Computed values

| formula | system | theory | r(Li-I) [Å] |
|---|---|---|---|
| gaseous LiI | name: lithium iodide | ωB97X-D3(BJ) | 2.372 |